Within r²SCAN, Ge1 Pd5 Ru1 Si2 (#38) is found to have a formation energy of -0.51 eV per atom.
Within MS0, BaAl2O4 (barium aluminum oxide) (#5) is found to have a formation energy of -3.30 eV per atom. Experiment gives BaAl2O4 (P63) a formation enthalpy of -2327.6 kJ/mol (298 K).
ordered CdCu2S1.5Se1.5 (#156) was studied in PET-MAD-S 1.6 (machine-learned potential), where its formation energy equals -0.33 eV per atom.
NiAl (P3m1) was studied in PET-OMat-S (machine-learned potential), where its formation energy equals -0.26 eV per atom. In experiments on NiAl (β, Pm-3m), the formation enthalpy is -118.5 kJ/mol.
Cd2Sn2BiAs3 (C2) was studied in PBEsol, where its formation energy equals -0.02 eV per atom.
Pd5SnGe (P4/mmm) was studied in r²SCAN, where its formation energy equals -0.53 eV per atom.
NaAlSe2 (C2) was studied in SCAN (remark: doubtful: it includes the strain energy of another functional's geometry), where its formation energy equals -1.15 eV per atom.
ordered Mg0.4Zn0.6Te (#160) was studied in MACE-MPA-0 (machine-learned potential), where its formation energy equals -0.65 eV per atom.
the Ti-V-Co-Bi compound TiVCo2Bi2 (#115) was studied in PET-OMat-S (machine-learned potential), where its formation energy equals -0.04 eV per atom.
the Ta-Nb compound Ta4Nb3 (#191) was studied in PBEsol, where its formation energy equals 0.15 eV per atom.
Within r2SCAN+D3(BJ)-ATM, Cs2CdS2 (Ibam) is found to have a formation energy of -1.26 eV per atom.
ordered In0.8Ga0.2P0.6Sb0.4 (#160) was studied in PET-OMAD-S (machine-learned potential), where its formation energy equals -0.09 eV per atom.